DFT-PBE run on Nb2Ta2CN3 in P3m1 finished: cell volume per atom = 10.8 Å³/atom